Computed values

With HSE06@PBE, we obtain for AlGaPSb in Pm a calculated smallest direct gap of 1.127 eV.

With PET-OMat-S (machine-learned potential), we obtain for LiPtF6 in R-3 (under biaxial strain of -0.75% in the (0001) plane) an energy relative to the unstrained cell of 0.185 meV/atom and a mean in-plane stress, positive in tension of -0.265 GPa.